Computed values

A-La2O3, hafnium–nitrogen defect pair (Hf_{La}–N_{O}), charge +1, spin 1/2, on the O site with 6 La at a mean 2.73 Å, about C1 symmetry, nucleus: La with 7 O at 2.35 to 2.85 Å, 4.83 Å from the atom with the most spin | r2SCAN on HSE06 geometries (remark: this charge is never the stable one; the isotropic part lacks core polarization) | ¹³⁹La isotropic hyperfine coupling constant 12.0 MHz | axial component T of the ¹³⁹La A-tensor (A∥ = a_iso + 2T) 1.81 MHz